DFT results

Within r2SCAN meta-GGA, Nb3Mo3PbGe in R3 (+1% uniaxial strain along [0001]) is found to have a cell volume per atom of 17.1 Å3/atom.
HfO5W in C2/m, monoclinic (uniaxial strain ε = +0.5% along [001]) was studied in DFT (PBEsol), where its cell volume per atom equals 14.0 Å3/atom.
Within PET-MAD-S 1.6 (machine-learned potential), Au6InSr2 in Fm-3m, cubic is found to have a cell volume per atom of 23.9 Å3/atom.
C3H9ClPb in P21/m (at 4 GPa) was studied in r2SCAN+D3(BJ), where its cell volume per atom equals 9.1 Å3/atom.
Within PET-OMAD-S (machine-learned potential), Al4Ga2N3P3 in Cm, monoclinic is found to have a cell volume per atom of 15.0 Å3/atom.
Within SCAN+rVV10, BrF2Na in R-3m, rhombohedral is found to have a cell volume per atom of 17.3 Å3/atom.
Within DFT (PBEsol), AgPtSn6 in R-3, rhombohedral is found to have a cell volume per atom of 24.5 Å3/atom.
Within DFT (PBEsol), BaSrAl4Ge4 in Cmmm is found to have a cell volume per atom of 22.1 Å3/atom.
CoTa in R-3m, rhombohedral was studied in HSE06 hybrid DFT (remark: doubtful), where its cell volume per atom equals 15.6 Å3/atom.
Within HSE06 hybrid DFT, AsB2P in I-42d, tetragonal is found to have a cell volume per atom of 12.5 Å3/atom.
Ba2O6TiW in Fm-3m, cubic was studied in r2SCAN meta-GGA, where its cell volume per atom equals 13.0 Å3/atom.
C4SiTa2Ti in P3m1, trigonal ((10-10)-plane biaxial strain: -1%) was studied in DFT (PBEsol), where its cell volume per atom equals 12.6 Å3/atom.